Simulation summary

DFT (r2SCAN) gives LuZrGe4 [Amm2, #38] a theoretical band-gap energy of 0.00 eV. DFT (r2SCAN) gives SrAg4Cd [Cmmm, #65] a theoretical band-gap energy of 0.00 eV. DFT (r2SCAN) gives CaAg10Al2 [Immm, #71] a theoretical band-gap energy of 0.00 eV. r2SCANh predicts that In2BAs3O12 [P63/m, #176] has a theoretical band-gap energy of 4.70 eV. DFT (r2SCAN) gives Cu4NiS4 [I-42m] a theoretical band-gap energy of 0.00 eV. hybrid DFT (HSE06) predicts that As2Te2S [R-3m] has a theoretical band-gap energy of 1.01 eV. PBE0 predicts that NaInW2O8 [P2/c, #13] has a theoretical band-gap energy of 5.60 eV. r2SCAN+U predicts that LaFe3(BO3)4 [R32] has a theoretical band-gap energy of 2.61 eV. r2SCAN+rVV10 gives olivine-type Mg2SnS4 a theoretical band-gap energy of 2.63 eV. Experimentally, it has a band gap of 2.05 eV (orthorhombic, approximate). an optimally tuned hybrid with spin-orbit coupling gives SrGa(BO3)F2 [P-62c] a theoretical band-gap energy of 8.97 eV. hybrid DFT (HSE06) predicts that Rb2Nb3Cl9 [C2/m] has a theoretical band-gap energy of 1.54 eV. r2SCANh gives CaCdSi2P4 [I-4, #82] a theoretical band-gap energy of 1.70 eV.